Computed values

Compound  System  Theory  Remark  Result
gas-phase reaction TiBr(OMe)3 → Ti(OMe)3 + Br  -  a collision-limit estimate on CCSD(T)//PBE0-D3(BJ)  not checked against measurements  log10 of an upper bound on the high-pressure rate constant in s⁻¹ (200 °C) -21.7; log10 of an upper bound on the high-pressure rate constant in s⁻¹ (300 °C) -14.8; log10 of an upper bound on the high-pressure rate constant in s⁻¹ (400 °C) -10.0
amorphous SiO$_2$ surface with 4.1 OH nm⁻²  etch step (*O)2SiF2 + HF(g) + NH3(g) → (*O)SiF3 + *OH + NH3(g) (HF breaking the Si-O back bond, with NH3 as the proton's relay; once the site has reacted with 1 HF), initial bond lengths at one Si site: Si–F 1.57 and 1.57 Å, Si–O 1.61 and 1.61 Å, cell area 1.45 nm²  HSE06-D3(BJ)//r2SCAN+rVV10  r2SCAN+rVV10 missed its lab check on barriers; one patch of a glass that a learned potential made; one site of one small amorphous model; the surface is metastable, as it has a lower form  activation barrier (from the adsorbed state) 0.72 eV; transition-state energy (relative to the separated reactants) -0.83 eV; reverse barrier (from an intermediate) 0.32 eV
amorphous SiO_x network with stoichiometry x = 1.5 (represented by Si$_{44}$O$_{66}$)  one He atom, energetically preferred site in one glass model, centered 2.85 Å from the nearest atom of the unperturbed network, closest approach He–O at 2.87 Å  rev-vdW-DF2 on r2SCAN+rVV10 geometries  not checked against measurements; the glass is a bond-switching model  solution energy (from the free gas, negative if bound) -0.04 eV
OH-terminated α-Al$_2$O$_3$(0001) with 15.3 bridging OH nm⁻²  band of the bend of OH bonded to two Al (the 2nd highest in wavenumber of 3 such; one mode per cell) at the reacting site after the step O-H* + SiPh(OMe)3 → O-SiPh(OMe)2* + MeOH, slab model with a cell area of 1.4 nm²  PBEsol  such values missed their lab check in r2SCAN+rVV10; the product may have lower forms  harmonic wavenumber 882 cm-1